First-principles data

We ran r2SCAN on Ta₃Si₂ in I4̄2m (temperature: 1500, phases: crystal) and found that its volume of the crystal at 1500 K from ab initio molecular dynamics is 16.81 Å³ per atom.